DFT results

| crystal | space group | theory | K0 [GPa] |
|---|---|---|---|
| NaAgO2 | Cmcm | SevenNet-l3i5 (machine-learned potential) | 37 |
| MoCoPt2 | P4/mmm | MACE-MPA-0 (machine-learned potential) | 258 |